Q: What does DFT-LDA give for Os6AlSi (osmium aluminum silicide) in No. 123?
A: The volume is 13.7 Å³ per atom.

Task: estimate the r2SCAN+D3(BJ) result for InGa5Te3Se3 in Cm (-2% uniaxial strain along [010]) (remark: without LO-TO splitting).
Answer: highest zone-center phonon frequency 295 cm⁻¹

Task: estimate the SCAN+rVV10 result for TiCo4Pt intermetallic in No. 216 (remark: doubtful).
Answer: density of states within about 0.2 eV of the Fermi level 1.091 states/eV per atom, spin polarisation near the Fermi level -56.28 % and largest spin moment on one atom 1.803 μB

Q: What does r²SCAN give for CuAuAgIn intermetallic in No. 131 (fixed PdAuAgIn cell)?
A: The density of states within about 0.2 eV of the Fermi level is 0.302 states/eV per atom.

Q: What does HISS give for Ag8CuNi intermetallic in No. 65?
A: The volume is 16.4 Å³ per atom.

Q: What does r²SCAN give for Cd3Hg2Zn3S8 (cadmium mercury zinc sulfide) in No. 156 (remark: without LO-TO splitting)?
A: The highest zone-center phonon frequency is 335 cm⁻¹.

Task: estimate the r²SCAN result for Ca2AgAu4Sb3 (calcium silver gold antimonide) in No. 115.
Answer: density of states within about 0.2 eV of the Fermi level 0.286 states/eV per atom

Task: estimate the AM05 result for Y2Sc2Sn2N (yttrium scandium tin nitride) in No. 139.
Answer: density of states within about 0.2 eV of the Fermi level 0.887 states/eV per atom

Task: estimate the rev-vdW-DF2 result for HfAlS in P4/nmm.
Answer: formation energy -1.06 eV per atom

Task: estimate the vdW-DF-cx result for Ta3NbMo2 intermetallic in No. 123.
Answer: density of states within about 0.2 eV of the Fermi level 0.931 states/eV per atom

Q: What does MACE-MPA-0 (machine-learned potential) give for Mg6In2C (magnesium indium carbide) in No. 123?
A: The formation energy is 0.02 eV per atom.

Q: What does r²SCAN give for Sr2Ag3In intermetallic in No. 8 (pressure: 1 GPa)?
A: The lowest optical phonon at the zone centre (negative if imaginary) is 62.73 cm⁻¹.